Simulation summary

DFT-r2SCAN gives H_i in PdNdP (#194) (remark: in a cell of 18 atoms) a binding energy of an extra hydrogen atom to the host lattice of -0.09 eV and a relaxation volume of one H interstitial of 4.0 Å3.

DFT-HSE06 predicts that Ca2SnO4 (Fd-3m) has a theoretical E_g^dir of 3.84 eV, a calculated density of 4.36 g cm⁻³ and a decomposition energy (negative if stable) of 108 meV/atom. In experiments on Ca2SnO4 (Pbam), the band gap is 5.05 eV.